When CaSn$_{2}$Ge$_{2}$O$_{9}$ in C2, monoclinic is calculated with r2SCAN, the energy of mixing from CaGe4O9 and CaSn4O9 in the C2 structure is 50.31 meV/atom.
We ran PBEsol+D3(BJ) on CaSnGe$_{3}$O$_{9}$ in C2, monoclinic (remark: doubtful: it includes the strain energy of another functional's geometry) and found that its energy of mixing from CaGe4O9 and CaSn4O9 in the C2 structure is -18.93 meV/atom.
We ran PBEsol+D3(BJ) on CaSn$_{3}$GeO$_{9}$ in C2, monoclinic (remark: doubtful: it includes the strain energy of another functional's geometry) and found that its energy of mixing from CaGe4O9 and CaSn4O9 in the C2 structure is 51.44 meV/atom.